Simulation summary

| compound | symmetry | case | functional | remark | result |
|---|---|---|---|---|---|
| Bi3Te2S | P-3m1 | niobium at the bismuth position (NbBi) (next to 3 S), on 1 of 18 sublattice sites | r²SCAN+rVV10 | - | net spin moment of the cell 2.01 μB; largest spin moment on one atom 0.937 μB |
| Sc4In2AlN7 | Imm2 | neutral nitrogen vacancy (VN) (site 2 of 7), 28-atom simulation cell, with respect to the elemental phases | r²SCAN+D3(BJ) | - | defect formation energy 3.66 eV |
| MgGa2 | P63/mmc | (0001) surface, 6.8 Å film | optB86b-vdW | doubtful: it includes the strain energy of another functional's geometry | surface energy 1.29 J/m² |
| YAu2Ga2 | I4/mmm | (100) face, thickness t = 6.0 Å | DFT (r2SCAN) | - | surface energy 1.22 J/m² |
| Pb4SeTe3 | Pm | neutral selenium vacancy (VSe), 32-atom supercell | hybrid DFT (HSE06) | - | theoretical widest gap near the Fermi level 0.613 eV; theoretical gap between filled and empty levels 0.613 eV |
| Hf2V2C3 | C2/m | (001) face, thickness t = 10.0 Å | DFT-PBEsol | - | density of states within about 0.2 eV of the Fermi level 0.520 states/eV per atom; spin polarisation near the Fermi level 16.72 %; largest spin moment on one atom 0.619 μB |
| Pt7Ag5 | P2/m | neutral platinum-on-silver antisite (PtAg) (next to 8 Ag and 4 Pt), Pt-rich environment, 24 atoms per supercell | r²SCAN+SOC | doubtful: it includes the strain energy of another functional's geometry | defect formation energy 0.23 eV |
| MgSc3Pt2 | Pmc21 | titanium at the scandium position (TiSc) (site 1 of 3), on 1 of 12 sublattice sites | hybrid DFT (HSE06) | - | substitution energy 0.78 eV |